First-principles data

cyclododecasulfur (S), (001) facet by r2SCAN+rVV10 => specific surface energy 0.1 J m-2